Computed values

With PW6B95-D3(BJ)//ωB97X-D3(BJ), we obtain for the protolysis MoO2F2 + (CH3)2NNH2 → MoO2(CH3N(CH3)NH)F + HF (gas phase) (remark: the same calculation in ωB97M-V missed its lab check on activation energies; the saddle lies below the separated products) a ΔH‡(298 K) relative to separated reactants on the singlet surface of -1.6 kJ/mol. With r²SCAN-D4/SMD//B3LYP-D4, we obtain for the aqueous cleavage of the Si-F bond of Si(SiH3)3-F (a cluster model of silicon after a halogen's etch) by HO2⁻ (keeping its O-O bond) (3 further explicit waters, etchant at 1 mol/L, an alternative to the lowest path found, associative path) (remark: this method missed its lab check; rough, as a constrained structure stands in for a saddle) an overall free-energy barrier ΔG‡ (25 °C, largest climb from the reactants or any earlier minimum) of 29.1 kJ/mol. Calculations on a Ga atom (bonded to 5 O; 2.92 Å from the defect) at an O vacancy holding one H (charge -1; as H on metal; the missing O was bonded to 2 In, 1 Ga and 1 Zn; nearest metals In at 1.7 Å, Zn at 2.2 Å, Ga at 2.3 Å, In at 3.1 Å and Ga at 3.4 Å) in amorphous 2:3:1 indium-gallium-zinc oxide with HSE06 on r²SCAN geometries (remark: such values missed their lab check; a learned potential made the glass; it may ionize in a larger cell; metals trap two of the electrons, and in HSE06 such forms are almost never as stable as charge +1) yield a NQCC C_Q for Ga-71 of 12.3 MHz. Calculations on a C atom (in C4F5; bonded to F and 2 C, and to Ga of the surface) of reacted hexafluorobutadiene (split into F (on Ga) and C4F5 (on Ga and O)) on bare (010) face of beta-Ga2O3 (areal coverage of 0.73 per square nanometer) with HSE06 ΔSCF on r²SCAN+rVV10 geometries (remark: its lab check passed, but had no case like this; the surface is metastable, as it has a lower form; other products may be lower) yield a C 1s binding energy (referenced to the vacuum level of the adsorbate-free surface, calibrated to one measured line) of 292.66 eV. Calculations on a Zn atom (neighbours O at 1.96, 2.04, 2.08, 2.22 and 2.26 Å; nearest metal In at 2.99 Å; 1.74 Å from the defect) at an O vacancy (charge +2; the missing O was bonded to 2 In and 1 Zn; nearest metals Zn at 1.7 Å, In at 2.5 Å, In at 2.6 Å, In at 3.4 Å and In at 3.5 Å) in amorphous In-Ga-Zn oxide (In:Ga:Zn = 10:1:1) with r2SCAN (remark: such values missed their lab check; a learned potential made the glass) yield a zinc-67 quadrupolar coupling C_Q of 22.4 MHz and an electric-field-gradient (EFG) asymmetry η of 0.72. With r²SCAN on r²SCAN+rVV10 geometries, we obtain for an N atom (bonded to 2 H and C, and to Ir of the surface) of intact adsorbed tBuNH2 on bare Ir(111) (coverage 0.98 per nm²) an initial-state Bader charge of N (no core hole) of -1.10 e, a Bader charge on N in the core-hole state, including the charge of the hole of -1.24 e and a core-hole-induced increase in the adsorbate's Bader electron count (overestimates CT) of 0.49. With LAK on r²SCAN geometries, we obtain for an O atom (bonded to 3 In; to 3 In and 1 Ga without the defect; 2.69 Å from the defect) at interstitial H (charge -1; as a hydroxyl; nearest metals Ga at 2.3 Å, In at 2.4 Å, Ga at 2.6 Å, In at 2.6 Å and In at 3.4 Å) in amorphous In-Ga mixed oxide with a molar In-to-Ga ratio of 3:1 (remark: such values missed their lab check; a learned potential made the glass; it may ionize in a larger cell; metals trap two of the electrons, and in HSE06 such forms are almost never as stable as charge +1) a ¹⁷O C_Q of 5.60 MHz. Calculations on a bilayer of GaSe-type Ga2SSe (Se-Ga-Ga-S from the bottom) on ZrS2 with its upper layer shifted 5/6 of the cell's long diagonal from AbC CbbC stacking (site letters ordered from the bottom, upper-case letters for anions, strained to a shared in-plane lattice, AbC AccA configuration at 1/3) with r²SCAN+rVV10 (remark: not checked against measurements) yield an energy relative to AbC AccA stacking of 45.36 meV per unit cell, a distance from the top atomic plane of the lower layer to the bottom atomic plane of the upper layer of 3.489 Å and a potential step (top vacuum minus bottom vacuum) of -106.8 mV. With HSE06, we obtain for P42/nmc tetragonal Hf0.5Zr0.5O2 containing 6.25% yttrium and 3.12% tungsten on the metal sites (unstressed, disorder represented by a single Zr15Hf14Y2WO64 quasirandom cell) (remark: not checked against measurements) a mean high-frequency relative permittivity of 4.57. Calculations on a native O interstitial complexed with a native O interstitial in A-type lanthana (charge -2, at a 6-fold site of O, C1 symmetry, local vibrational mode: the 2nd highest of 6, mostly of atoms other than the defect's O and O) with r2SCAN yield a fraction of the mode's kinetic energy on the highest-share of the 4 O atoms 2.65 Å from the defect's O of 0.32, a fraction of the mode's kinetic energy on the 2nd-highest of the 4 O atoms 2.65 Å from the defect's O of 0.18, a fraction of the mode's kinetic energy on an O atom 2.66 Å from the defect O (larger fraction of 2 such atoms) of 0.13, a squared mass-weighted eigenvector weight on an O at 2.65 Å from the defect's O, 3rd largest of the 4 O atoms at that distance of 0.07, an E_kin(atom)/E_kin(mode) for O at 2.66 Å from the defect O (smaller ratio of 2 such atoms) of 0.04 and a fractional contribution to the mode kinetic energy from the defect's oxygen closest to lanthanum of 0.02. With binary-encounter-Bethe (BEB) theory on Hartree-Fock orbitals with an ωB97M-V threshold, we obtain for gaseous Pd(OH)(hfac) (name: (hexafluoroacetylacetonato)(hydroxo)palladium) (remark: not checked against measurements) a σ_max (total electron-impact ionization) of 20.9 Å² and an electron energy at the ionization cross section maximum of 110 eV. Calculations on the reaction AlH(CH3)2* → Al(CH3)2* + H* on Al-terminated RuAl(100) precovered with 14.9 Al per nm² (1.07 nm² cell) with optB88-vdW//rev-vdW-DF2 (remark: this method puts whole depositions too far uphill; the layer is metastable) yield a reaction energy E_rxn, non-interacting separate adsorbates of 0.12 eV. With PBEsol, we obtain for Al3Sc (Pm-3m) (L12 structure, in compression along [110], other stresses relaxed) (remark: past the first instability in r2SCAN) a compressive Cauchy stress at a compressive strain of 30% of 206.4 GPa. With LAK + Landauer transport, we obtain for the MnP-type NiSi (011) twin boundary with Cu in place of Ni (GB solute coverage = 1.51 atoms nm⁻²) (remark: the same calculation in r2SCAN missed its lab check on pure metals' clean boundaries; may not be converged) a RA_doped − RA_clean of -0.12 fΩ m², a specific resistance of 1.76 fΩ m², an electron reflection coefficient R (mean) of 49.7 % and a Landauer conductance per unit area of 0.2815 ×10¹⁵ S/m². Calculations on substitutional Sr on the Al site in wurtzite aluminum nitride (charge 0, spin 1/2, about Cs symmetry, nucleus: Al with 4 N at 1.87 to 1.90 Å, 4.48 Å from the atom with the most spin, mean of 2 alike) with HSE06 (remark: the isotropic part lacks core polarization) yield a smallest-magnitude principal value of the ²⁷Al hyperfine tensor of 2.32 MHz, a principal ²⁷Al hyperfine coupling of second-largest magnitude of 2.35 MHz and a principal ²⁷Al hyperfine coupling of largest magnitude of 7.33 MHz. Calculations on substitutional Be on the Ga site complexed with substitutional Si on the Ga site in cubic gallium(III) arsenide (ground-state configuration in each charge state) with DD-r²SCAN yield an isotropic elastic dipole in charge state 0 (positive for lattice expansion) of -7.2 eV. Calculations on the gas-phase protolysis IrH2F4 + H2 → IrH3F3 + HF with CCSD(T)//ωB97X-D3(BJ) (remark: the same calculation in ωB97M-V missed its lab check on transition metals' reaction enthalpies; a species has a lower, rearranged form; strong spin-orbit coupling is left out; a species is a high-lying quartet, not what would really form) yield a reaction enthalpy ΔHr (298 K) of 57.2 kJ/mol. With DD-PBE0 on HSE06 geometries, we obtain for substitutional Al on the Ga site complexed with substitutional Zn on the Ga site in wurtzite gallium(III) nitride (charge 0, spin 1/2, about C1 symmetry, nucleus: Ga with 4 N at 1.93 to 1.96 Å, 1.95 Å from the atom with the most spin, the 2nd highest in isotropic coupling's size of 3 such) a ⁶⁹Ga quadrupolar coupling constant CQ of 12.3 MHz and a Voronoi spin population of the atom of -0.005 electrons. Calculations on the band of the C-C stretch of CH3 bonded to C (2 modes per cell) at the reacting site after the step ZnEt2 → ZnEt* + Et* on clean Rh(111) surface (supercell cross-section 1.0 nm²) with r²SCAN+rVV10 (remark: such values missed their lab check in r2SCAN+rVV10; the product may have lower forms) yield a lowest harmonic frequency in the band of 1003 cm-1 and a position of the band's highest-lying mode in the harmonic approximation of 1015 cm-1. Calculations on the gas-phase reaction of Rh(C2H4)2(acac) with CH4 to give RhH(C2H4)2(acac)(CH3) (acac: acetylacetonate) with PW6B95-D3(BJ)//ωB97X-D3(BJ) (remark: the same calculation in ωB97M-V missed its lab check on activation energies) yield a ΔH‡(298 K) relative to separated reactants on the singlet surface of 168.5 kJ/mol. With LC-ωPBE, we obtain for Si dangling bond back-bonded to two Si and one O near the HfSiO4/Si(001) interface (0.7 Å into the Si from interface 1, the upper (001) face of Si against HfSiO4, total charge 0, reaction: Si• + HF → Si-F + H) (remark: one path at one site in one model; the released atom ends up bonded, not free; not checked against measurements) a forward energy barrier of 1.38 eV, a backward barrier of 2.26 eV and an energy of reaction (final minus initial state) of -0.88 eV. Calculations on the reaction Hf* + 4 F* + Zn(C2H5)2(g) → Hf vacancy + HfF3(C2H5)(g) + ZnF(C2H5)(g) at a top Hf atom (originally bonded to 6 F; already out on the surface, 6.3 Å from its lattice site) on F-terminated m-HfO2(-111) (18.3 F nm⁻²) (on a reconstructed surface, cell area 1.31 nm²) with rev-vdW-DF2//r²SCAN+rVV10 (remark: r2SCAN+rVV10 missed its lab check on which materials etch; the surface has many rebuilt forms, and lower ones may exist; the surface is metastable, as it has a lower form) yield a net reaction energy per atom removed of 3.02 eV. Calculations on the reaction H(surface) + 1/2 Br2(g) → Br(surface) + 1/2 H2(g) on 4H-SiC(0001):H (1 ML H on the top Si layer) after substitution of 6.1 H nm⁻² by Br (0.98 nm^2 surface supercell) with r²SCAN+rVV10 (remark: this method missed its lab check on metals; on the hexagonally stacked one of this polytype's two terraces) yield a mean energy change of the reaction on going from zero to this coverage of -1.27 eV. Calculations on the gas-phase protolysis NbH3Cp2 + HCOOH → NbH2(HCOO)Cp2 + H2 with ωB97M-V//ωB97X-D3(BJ) yield a κ_Eck at 100 °C for the highest-lying TS of 1.1, a κ_Eck at 200 °C for the highest-lying TS of 1.1, a κ_Eck at 300 °C for the highest-lying TS of 1 and a κ_Eck at 400 °C for the highest-lying TS of 1.